First-principles data

r2SCAN0 gives ordered Cd$_{0.75}$Mg$_{0.25}$S$_{0.5}$Te$_{0.5}$ (space group P3m1, #156) (at 6 GPa) a calculated E$_{gap}$ of 2.0 eV.
HSE06 gives AgCsMgS$_{2}$ (space group Cmme, #67) ((010) in-plane biaxial strain of +1.5%) a maximum distance from S to its first-shell neighbors of 2.477 Å and an out-of-plane strain ε$_{⊥}$ for the (010) orientation of -0.872 %.
PBEsol gives AgAu$_{2}$F$_{6}$Na$_{3}$ (space group C2/m, #12) an average distance d$_{avg}$ from Ag to the 2 nearest atoms of 2.083 Å and an average distance d$_{avg}$ from Au to the 2 nearest atoms of 2.003 Å.
PET-MAD-S 1.6 (machine-learned potential) gives ordered Ga$_{0.25}$Al$_{0.75}$N (space group P3m1, #156) (+1.2% axial strain in the [0001] direction) a strain energy of 1.620 meV atom⁻¹ and a stress along the uniaxial loading direction (positive for tension) of 4.042 GPa.